{"formula": "Cu2InGaSe2Te2", "sg": "C2", "case": "(100) surface, 14.7 Å film", "xc": "HSE06", "CBM depth below vacuum [eV]": 3.61}
{"formula": "Cd3ZnSe2Te2", "sg": "Pm", "case": "Cl substituting for Se (next to 3 Cd and 1 Zn), 1 in 8", "xc": "LDA", "computed occupied-unoccupied gap [eV]": 0.000}
{"formula": "V6Al2C", "sg": "Immm", "xc": "r2SCAN", "density of states N(E) averaged over approximately E_F ± 0.4 eV [states/eV per atom]": 0.672}
{"formula": "LaY3O6", "sg": "R3", "case": "Hf atom occupying a La lattice site, 1 in 4", "xc": "HSE06", "computed widest band gap in the vicinity of the Fermi level [eV]": 4.667, "computed occupied-unoccupied gap [eV]": 0.825, "total spin moment m_s of the cell [μB]": 1, "highest spin moment of any atom [μB]": 0.202}